Simulation summary

[r²SCAN+rVV10] ZnTe: highest piezoelectric coupling k² for thickness-longitudinal vibration = 0.0 %, maximum longitudinal piezoelectric strain coefficient = 0.9 pC/N, maximum longitudinal piezoelectric constant e33 = 0.06 C/m2, largest thin-film transverse piezoelectric coefficient e31,f = 0.06 C/m2, maximum longitudinal piezoelectric voltage coefficient = 10.3 mV m/N, highest thin-film figure of merit for energy harvesting (e31,f²/ε) = 0.0 GPa